According to r²SCAN, MgIn3 (Pm-3m) (remark: not checked against measurements) has a squared Drude plasma energy of 76.2 eV².